Simulation summary

Within r2SCAN on r2SCAN+rVV10 geometries, a surface Mo atom (bonded to O, H and 10 Mo; 1.2 Å below the adsorbate-free surface's top heavy atom; one of 2 alike) beside reacted SiH3(NiPr2) (split into C6H16NSi (on O) and H (on Mo)) on Mo(110), with half a layer of O in threefold hollows (2×1) (coverage 0.89 per nm²) (remark: other products may be lower) is found to have a ground-state QTAIM charge of Mo of 0.46 e and a Bader atomic charge q(Mo) in the core-hole final state, hole charge counted of 0.02 e.